With DFT (PBEsol), we obtain for the (110) face of MgO (12.0 Å thick layer) a theoretical minimum direct band gap of 2.099 eV. As measured, bulk MgO (rock-salt, Fm-3m) has a band gap of 7.8 eV (approximate).

Calculations on monoclinic Cd3TeSSe [Cm, No. 8] with Stillinger-Weber (force field) yield a transverse acoustic velocity vT in polycrystalline form of 2.259 km s⁻¹ and an elastic-constant Debye temperature TD of 244.5 K.

Calculations on As(S) (site 3 of 3) in a sheet of Hf4ZrS10 (As doping level: 10%) with DFT (PBE) (remark: doubtful) yield a work function of 6.2 eV.

With DFT (PBE), we obtain for Rb substituting for Ba in BaAl4 [Immm] (under -3% of biaxial strain in the (100) plane, 11.1% Rb) an average DOS within approximately ±0.4 eV of the Fermi level of 0.297 states/eV per atom.

With DFT (PBEsol), we obtain for the (001) surface of BaLa2HfO6 [P21/c] (4.4 Å film) a surface energy γ of 1.3 J m⁻².

Calculations on B substituting for C (site 5 of 5) in TaSi4C5 [R3m] (20% B) with AM05 yield an average DOS within approximately ±0.4 eV of the Fermi level of 0.283 states/eV per atom.

With r2SCAN meta-GGA, we obtain for monoclinic MgZnSiO4 [C2/m, No. 12] a mass per unit volume of 4.113 g cm⁻³, an average nearest-neighbor distance of 1.770 Å, a lattice parameter a of 10.27 Å, a b of 5.944 Å, a c of 4.807 Å and an angle between the a and c axes of the conventional cell of 90.01 deg.

Calculations on the (001) face of orthorhombic Th2CeO6 [Immm, No. 71] (17.5 Å thick layer) with r2SCAN meta-GGA yield a surface energy γ of 1.4 J m⁻².